DFT results

With rev-vdW-DF2, we obtain for the (11-20) MnSb surface (space group P63/mmc) (8.0 Å slab) an E_vac − E_F of 4.51 eV.
Calculations on HfZrNi2Sn2 (space group R3m) with PET-OMat-S (machine-learned potential) (remark: without LO-TO splitting) yield a highest Γ-point phonon frequency of 224 cm^-1.
With PBE, we obtain for the (100) Sr2ZrSnO6 surface (space group P4/mbm) (11.6 Å slab) a calculated min. direct gap of 2.251 eV.
With PBEsol, we obtain for the (001) rock-salt YAs surface (space group Fm-3m) (14.6 Å slab) (remark: doubtful: it includes the strain energy of another functional's geometry) a γ_surf of 0.79 J/m^2.